## Rb4ZnPAs [R3m]
DFT-r2SCAN results
crystal density: 3.068 g/cm³
average nearest-neighbor distance ⟨dNN⟩: 2.953 angstrom
unit-cell edge length a: 5.947 angstrom
cell parameter along the c axis: 27.20 angstrom
average distance from the Rb site to its first coordination shell: 3.820 angstrom